Within r2SCAN, interstitial N at the Σ5 (210)[001] symmetric tilt grain boundary in fcc Cu (uniaxial tensile strain along the GB normal at 0 K with fixed transverse dimensions, one nitrogen atom per 0.14 nm² of GB, bicrystal of 30 sites, 3.6 Å wide at its narrowest, 12 Å between GBs, strain measured from the undoped bicrystal's length) (remark: a rearranged structure's, as it gave way in part first, so it may depend much on the loading steps) is found to have a distance between the Cu-N neighbours that the load stretches most (at the highest stress) of 4.20 Å, a radius of the largest void, to the nearest nucleus (at the highest stress) of 2.4 Å and a largest lateral slip between neighbouring atoms (at the highest stress) of 1.6 Å.